DFT results

AgCu6Si (space group P-6m2) by DFT-HSE06 (remark: doubtful: it includes the strain energy of another functional's geometry) → energy of formation 0.0 eV per atom